DFT results

Calculations on bis(acetylacetonato)dicarbonylruthenium adsorbed on Si(100)-(2×1) with H-Si-Si-H surface dimers (one H per dimer atom) (slab cell with a surface area of 2.36 nm²) with HSE06-D3(BJ)//r2SCAN+rVV10 (remark: not checked against measurements) yield an adsorption energy for molecular (undissociated) adsorption, negative if favourable of -0.70 eV.
With rev-vdW-DF2//r2SCAN+rVV10, we obtain for the reaction Hf(MeCp)2Me2 → Hf(MeCp)Me2* + MeCp* (Hf(MeCp)2Me2 = dimethylbis(methylcyclopentadienyl)hafnium) at a full inhibitor layer of aniline (bound by aniline → C6H6N* + ½ H2; 1.9 per nm²) on Ru (0001), bare (slab cell with a surface area of 1.57 nm²) (remark: not checked against measurements; from a constrained structure, not a true saddle; other bonds change too) an E_TS − E(separated reactants) of 0.59 eV, a reaction barrier from the adsorbed state of 1.42 eV and a TS energy on the inhibited surface relative to that on the uninhibited surface, each at its best site of 2.95 eV.
With transition-state theory on optB88-vdW//r2SCAN+rVV10, we obtain for the reaction [CHO2]* + Mo(CO)6 → [CHO2]Mo(CO)5* + CO at a full inhibitor layer of HCOOH (bound by HCOOH → CHO2* + ½ H2; 5.6 per nm²) on TiN(100) (clean surface) (lateral cell area 1.78 nm², under 10 Pa of gas) (remark: not checked against measurements; from a constrained structure, not a true saddle; its electronic state is in doubt; with estimated vibrations) an Arrhenius parameter E_a for the rate constant from the adsorbed state at 250 °C of 1.72 eV and a log10 k_fwd (k_fwd in s⁻¹, adsorbed reactant) at 250 °C of -6.0.
Calculations on tetrakis(dimethylamido)hafnium adsorbed on a full inhibitor layer of octylphosphonic acid (bound by OctPO3H2 + OH* → PC8H18O3* + H2O; 4.1 per nm²) on amorphous SiO2 with 4.1 OH per nm² (1.45 nm² cell) with transition-state theory on rev-vdW-DF2//r2SCAN+rVV10 (remark: not checked against measurements; one patch of a glass that a learned potential made; the slab has a lower form; with estimated vibrations) yield a log10 of the molecular desorption rate constant in s⁻¹ at 150 °C of 12.4.
Calculations on (cyclopentadienyl)tris(dimethylamido)zirconium adsorbed on a full inhibitor layer of butanethiol (bound by BuSH + OH* → C4H9S* + H2O; 3.3 per nm²), less one molecule per cell, on amorphous HfO₂ with 6.7×10¹⁴ OH/cm² (slab cell with a surface area of 1.19 nm²) with optB88-vdW//r2SCAN+rVV10 (remark: not checked against measurements; one patch of a glass that a learned potential made) yield an adsorption energy for molecular (undissociated) adsorption, negative if favourable of -1.28 eV.
With transition-state theory on optB88-vdW//r2SCAN+rVV10, we obtain for the reaction Si(NCO)4 → Si(NCO)3* + NCO* at a full inhibitor layer of butanethiol (bound by BuSH → C4H9S* + ½ H2; 6.1 per nm²) on Cu (111), bare (lateral cell area 1.48 nm², under 10 Pa of gas) (remark: not checked against measurements; from a constrained structure, not a true saddle; includes a rearrangement of the surface; the final products' energy is unknown; the inhibitors move aside, over an unknown barrier; with estimated vibrations) a lg(r_net / s⁻¹) per site, competing pathways excluded, T = 150 °C of -64.8, a lg(r_net / s⁻¹) per site, competing pathways excluded, T = 250 °C of -52.8 and a lg(r_net / s⁻¹) per site, competing pathways excluded, T = 350 °C of -44.7.
Calculations on the reaction WF6 → WF5* + F* at a full inhibitor layer of bis(dimethylamino)dimethylsilane (bound by SiMe2(NMe2)2 → SiC4H12N* + C2H6N*; 1.3 per nm²) on W (110), bare (slab cell with a surface area of 1.48 nm²) with rev-vdW-DF2//r2SCAN+rVV10 (remark: not checked against measurements; other bonds change too; the inhibitors move aside, over an unknown barrier) yield a ΔE_r for forming the adsorbed products from the non-interacting reactants of -2.94 eV.
Calculations on the reaction [C8H17O3P]H* + MoO2Cl2 → [C8H17O3P]MoO2Cl* + HCl at a full inhibitor layer of octylphosphonic acid (bound by OctPO3H2 → OctPO3H2*; 4.5 per nm²) on amorphous Al₂O₃ with 7.2×10¹⁴ OH/cm² (lateral cell area 1.11 nm², under 10 Pa of gas) with transition-state theory on ωB97M-V//r2SCAN+rVV10 (remark: not checked against measurements; a chelated product may be lower; from a constrained structure, not a true saddle; one patch of a glass that a learned potential made; the constraint may raise the top; the products lie above the transition state; the reference layer relaxed to a lower form; the slab has a lower form; with estimated vibrations) yield a lg(r_net / s⁻¹) per site, competing pathways excluded, T = 250 °C of -8.4, a lg(r_net / s⁻¹) per site, competing pathways excluded, T = 400 °C of -6.5 and a lg(r_net / s⁻¹) per site, competing pathways excluded, T = 550 °C of -5.3.